DFT results

- rhodium gallium antimonide RhGaSb [F-43m], neutral Sb vacancy (V_Sb), 24-atom cell: OFR2 density of states within about 0.4 eV of the Fermi level 0.499 states/eV per atom
- YZr2Pt9 [P4/mmm], neutral Pt vacancy (site 3 of 4), 24-atom cell: r2SCAN density of states within about 0.4 eV of the Fermi level 0.354 states/eV per atom
- intermetallic YZr₂Cu₉ [R-3m], neutral Cu vacancy (V_Cu) (site 1 of 3), 36-atom cell: r2SCAN density of states within about 0.4 eV of the Fermi level 0.812 states/eV per atom
- lanthanum iridium rhodium germanide La₂Ir₄RhGe₃ [C222], Fe at the Ir position (Fe_Ir) (site 1 of 3), 1 in 12: HSEsol density of states within about 0.4 eV of the Fermi level 0.413 states/eV per atom
- intermetallic MoAl₅ [R-3c], Pt at the Mo position (Pt_Mo), 1 in 8: optB88-vdW density of states within about 0.4 eV of the Fermi level 0.305 states/eV per atom
- ruthenium bismuth oxide Ru₂BiO₆ [P-31m], neutral O vacancy (V_O), 27-atom cell: LDA density of states within about 0.4 eV of the Fermi level 0.716 states/eV per atom
- intermetallic Pt₆AuGa [P4/mmm], neutral Ga vacancy (V_Ga), 32-atom cell: GAM density of states within about 0.4 eV of the Fermi level 0.931 states/eV per atom
- intermetallic Hf₃Rh₄In [R-3m], neutral Hf vacancy (V_Hf) (8-fold site), 32-atom cell: OFR2 density of states within about 0.4 eV of the Fermi level 0.681 states/eV per atom
- hafnium titanium silicide Hf₂TiSi₂ [P4/mbm]: SCAN+rVV10 density of states within about 0.4 eV of the Fermi level 0.747 states/eV per atom
- titanium niobium carbide Ti₅NbC₃ [C2/m], Mg at the Ti position (Mg_Ti) (site 2 of 4), 1 in 20: PBEsol density of states within about 0.4 eV of the Fermi level 0.648 states/eV per atom
- intermetallic Ti₃Ni [Imm2]: HSE06 density of states within about 0.4 eV of the Fermi level 0.730 states/eV per atom
- TaRe₃S₄Te₄ [R3m], In at the Ta position (In_Ta), 1 in 4: r2SCAN density of states within about 0.4 eV of the Fermi level 0.376 states/eV per atom
- barium palladium copper antimonide BaPdCuSb₂ [P4/nmm], neutral Cu-on-Sb antisite (Cu_Sb) (5-fold site), 30-atom cell: HSEsol density of states within about 0.4 eV of the Fermi level 0.330 states/eV per atom
- tin germanide SnGe₁₃ [Imm2]: GFN1-xTB (tight binding) density of states within about 0.4 eV of the Fermi level 0.074 states/eV per atom
- Ge9C [Cm], neutral Ge vacancy (site 4 of 5), 30-atom cell: PBEsol density of states within about 0.4 eV of the Fermi level 0.261 states/eV per atom
- yttrium silicide YSi₃ [I4/mmm], In at the Si position (In_Si) (site 2 of 2), 1 in 24: HSE06 density of states within about 0.4 eV of the Fermi level 0.301 states/eV per atom